Calculated properties

We ran one-shot HSE06 on r²SCAN+rVV10 orbitals and geometries on an M-phase (P21/c) ZrO2 (-111) film with 6 layers of metal ions and vacuum on both sides (bare, doped with 1 Y for Zr and 1 interstitial H per 44 Å² cell, dopants in the middle layers) (remark: not checked against measurements; the k-mesh can miss a band edge) and found that its depth of the valence band maximum below the higher of the two surface vacuum levels is 7.59 eV, its ionisation energy on the lower-vacuum-level side is 7.45 eV, its electron affinity of the surface with the higher vacuum level is 2.50 eV, its electron affinity (EA) on the lower-vacuum-level side is 2.36 eV and its computed E_gap (counting any surface states) is 5.1 eV.
When substoichiometric polar Pca2_1 HfO2 with uncompensated oxygen vacancies occupying 3.12% of the O sublattice ((001) film at -2% biaxial strain, Hf32O62 cell, lowest unconstrained path found for polarization reversal in 32 formula units) is calculated with HSE06 on r²SCAN+rVV10 geometries, the computed E_gap (at the transition state) is 2.3 eV.
When a 5-atom Mn cluster on bare wurtzite ZnO(10-10) (lowest flat-lying form) is calculated with r²SCAN+rVV10 (remark: the flat form isn't level), the smallest Mn-Mn separation within the cluster is 2.62 Å, the shortest distance to a surface O atom is 1.92 Å, the net Bader charge of the cluster is 2.22 e, the net Hirshfeld spin moment of the cluster is 4.6 μB and the adhesion energy from a single-point free-cluster reference at the supported geometry (positive if bound) is 9.06 eV.
When the recoil ejection of Hf from the surface of rearranged form of bare monoclinic HfO2(001), then modified (O replaced by 2 F: 0.9 per nm²) (kick along the outward normal to the Hf atom, which has 5 Hf-O and 1 Hf-F bonds to the surface and lies 1.20 Å below the highest atom, 1.06 nm² cell at 0 K) is calculated with PBEsol on r²SCAN geometries (remark: not checked against measurements), the energy to remove a neutral Hf atom to infinity without relaxation is 25.07 eV.
We ran harmonic transition-state theory on optB88-vdW//rev-vdW-DF2 on the reaction (Cp)* → cyclo[CCHCHCHCH]* + H* on Rh(100) (remark: the same calculation in rev-vdW-DF2 missed its lab check on barriers) and found that its log10 k_fwd (s⁻¹) at 200 °C is -0.7, its log10 k_fwd (s⁻¹) at 300 °C is 1.7, its log10 k_fwd (s⁻¹) at 400 °C is 3.4 and its log10 of the reverse rate coefficient in s⁻¹ per surface site at 300 °C, for unit coverages of the reacting species is 7.9.
When the Zn_{Al}–V_{Al} complex in wurtzite AlN (N↑ − N↓ equivalent to 2 μB at q = 0 and 3 μB at q = -1) is calculated with DD-r²SCAN (remark: the spin is unsure; may be a broken-symmetry spin state), the ΔQ (0/-1) is 1.21 amu^½ Å and the ΔR_max between charge states 0 and -1 is 0.15 Å.
When single Re atom on freestanding monolayer 1H-WS2 with an O_S substitutional defect in the upper face (adsorbed from above, 81-atom sheet supercell) is calculated with r²SCAN+rVV10, the E_HOMO vs. vacuum level on the side with the atom is -4.81 eV and the ε_LUMO relative to E_vac on the atom's side is -4.23 eV.
We ran RPBE ΔSCF on r²SCAN+rVV10 geometries on a surface Co atom (bonded to 9 Co, and to Sn of the adsorbate; level with the adsorbate-free surface's top heavy atom; one of 2 alike) beside reacted SnCl4 (split into Sn (on Co) and 4 × Cl (on Co)) on bare (0001)-oriented cobalt surface (adsorption density 1.19 nm⁻²) (remark: its lab check passed, but had no case like this; other products may be lower; about the mean of a spin-split line) and found that its Co 2p3/2 binding energy shift relative to the substrate peak is -0.13 eV.
When an O atom (bonded to 3 In; 3.71 Å from the defect) at interstitial H (charge -1; as H on metal; nearest metals Ga at 1.6 Å, Ga at 2.3 Å, Ga at 2.4 Å, Ga at 2.9 Å and In at 3.2 Å) in amorphous In-Ga oxide (In:Ga = 1:5) is calculated with LAK on r²SCAN geometries (remark: such values missed their lab check; a learned potential made the glass; usually not the lowest form at this charge), the nuclear quadrupole coupling constant C_Q of ¹⁷O is 3.84 MHz.
We ran HSE06 on a Ge dangling bond (backed by three Ge) with added F near the interface of GeO2 on Ge(001) (1.4 Å into the Ge from interface 2) (remark: one site in one model; the site was built around H, so may be tight; a lower structure may be missing; not checked against measurements) and found that its E_b (positive if bound) vs. F_i at a depth of 7.5 Å in Ge, at E_F = E_v(Ge) is 1.68 eV, its binding energy E_B (reference: F interstitial 7.5 Å into the Ge, E_F = (E_C + E_V)/2 in Ge, positive means bound) is 1.34 eV and its binding energy E_B in the n-type limit (E_F at the Ge CBM, reference: F interstitial 7.5 Å into the Ge, positive means bound) is 0.68 eV.
We ran LAK on r²SCAN geometries on an O atom (of a hydroxyl; neighbours Zn at 1.91 Å (which has 4 O), In at 2.16 Å (5 O), In at 2.17 Å (6 O); H at 1.073 Å; 1.07 Å from the defect) at interstitial H (charge +1; as a hydroxyl; nearest metals Zn at 2.4 Å, Zn at 2.5 Å, In at 2.6 Å, In at 2.7 Å and In at 2.7 Å) in amorphous In-Zn oxide (In:Zn = 1:3) (remark: such values missed their lab check; a learned potential made the glass) and found that its nuclear quadrupole coupling constant C_Q of ¹⁷O is 2.37 MHz and its electric-field-gradient (EFG) asymmetry η is 0.45.
When the B_{Ga}–Ca_{Ga} complex in alpha-GaN (charge 0, spin 1/2, about Cs symmetry, nucleus: Ga with 4 N at 1.88 to 1.96 Å, 1.96 Å from the atom with the most spin, mean of 2 alike) is calculated with DD-PBE0 on HSE06 geometries (remark: the isotropic part lacks core polarization), the ⁶⁹Ga isotropic hyperfine coupling is -93.8 MHz and the b(⁶⁹Ga) (axial hf term, A∥ = a + 2b) is -1.12 MHz.